Simulation summary

1. the gas-phase dissociation TeH(hmds)⁻ → TeH⁻ + hmds, hmds: bis(trimethylsilyl)amido: ωB97M-V//ωB97X-D3(BJ) (remark: not checked against measurements) ΔE of dissociation at 0 K 1.29 eV